LiSi3P3 (Pmc21) by r²SCAN → B_0 35 GPa
K2WO4 (I4/mmm) by r²SCAN → B_0 92 GPa
YIn2Se4 (R-3m) by r2SCAN+rVV10 → B_0 32 GPa
Zr5Bi (Cmmm) by r²SCAN → B_0 94 GPa